AgCuF3 [I4/mmm] | r2SCAN | distance to the convex hull 41 meV atom⁻¹ | cohesive energy of the solid 3.42 eV atom⁻¹ | mass density 6.05 g/cc
Be1 Ge2 Na2 O6 [Fdd2, #43] | HSE06 | computed minimum direct energy gap 5.43 eV | computed band gap with SOC 5.43 eV
Ag1 B2 Rh5 Sc2 [P4/mbm, #127] | r2SCAN | Im ε_inter at ħω = 3 eV 14 | Im ε_inter at ħω = 5 eV 10
Cr2 F6 In1 [C2, #5] | r2SCAN+U | compression modulus 33 GPa
Cl9 Cs3 Mn2 Sr1 [P-3m1, #164] | r2SCAN+U+rVV10 | splitting between the top valence band and the next same-spin band 0.00 eV
MnAl(HPO4)2(OH)·6H2O [P-1, #2] | r2SCAN+U+rVV10 | elastic constant C44 22.2 GPa | elastic constant C55 35.9 GPa | elastic constant C66 20.5 GPa | elastic constant C14 0.1 GPa | elastic constant C15 2.2 GPa | elastic constant C16 -3.7 GPa
As1 K1 Sn1 Te3 [P2_1/m, #11] | r2SCAN+rVV10 | Bader volume averaged over K sites 23.4 Å^3 | Bader volume averaged over Sn sites 26.9 Å^3 | Bader volume averaged over As sites 20.1 Å^3 | Bader volume averaged over Te sites 43.4 Å^3
Fe1 Na2 O3 [P-1, #2] | r2SCAN | avg. spin mag. moment per Fe (own + induced) 3.83 μ_B